DFT results

Fr$_2$CaZnI$_6$ in P$\bar{3}$m1 was studied in DD-r²SCANH, where its calculated energy band gap equals 4.29 eV.
Ba$_2$Zn$_4$Bi$_3$P in C222 ((001) biaxial strain, ε = +1.5%) was studied in r²SCAN+SOC, where its calculated energy band gap equals 0.00 eV.
Within PBEsol, InGa$_2$Al$_3$Sb$_6$ in P3m1 (remark: doubtful: the gap is so narrow that the bands may be crossed or inverted) is found to have a calculated energy band gap of 0.05 eV.
ordered Si$_{0.5}$Ge$_{0.5}$ in P$\bar{6}$m2 was studied in mTASK, where its calculated energy band gap equals 1.09 eV. Experiment gives Si0.5Ge0.5 (alloy, amorphous) an optical gap of 1.45 eV (film, hydrogenated a-Si,Ge:H, about 50 at.% Ge, glow discharge, Tauc plot).
Within BEEF-vdW, WS2 in P63/mmc (on the lattice of WSe2) is found to have a calculated energy band gap of 0.66 eV. When unstrained WS2 (P63/mmc) is measured, the band gap is 1.35 eV (indirect).
Within HSE06, AlB$_2$N$_3$ in I$\bar{4}$m2 (at 6 gigapascals) is found to have a calculated energy band gap of 4.66 eV.
Within sX-LDA, SnGeSi$_4$ in P3m1 (+1.6% uniaxial strain parallel to [0001]) is found to have a calculated energy band gap of 0.00 eV.
BaVNiP$_2$ in I$\bar{4}$m2 ((110) biaxial strain, ε = +1.6%) was studied in PBEsol, where its calculated energy band gap equals 0.00 eV.
In$_2$Al$_2$NP$_3$ in Amm2 ((001) biaxial strain, ε = -1.5%) was studied in PBEsol, where its calculated energy band gap equals 0.00 eV.
ScGaAl2N4 in Cmmm (+2% biaxial strain in the (100) plane, other dimensions held) was studied in B3PW91, where its calculated energy band gap equals 3.80 eV.
Within HSE06, CaLuGaSi in Amm2 (in the CaLaGaSi lattice) is found to have a calculated energy band gap of 0.00 eV.
Within DD-r²SCANH, CsMgBr3 in P6_3/mmc is found to have a calculated energy band gap of 6.96 eV.